Co (Fm-3m), open ledge with line direction [11-2] on the (111)-oriented surface, unreconstructed, one layer high, from the vicinal (132) surface with terraces 4.9 Å wide; LDA on rescaled PBEsol geometries (remark: such dipoles came out smaller than the few measured ones); step-induced dipole moment μ per edge repeat (μ > 0 lowers the work function) 0.372 D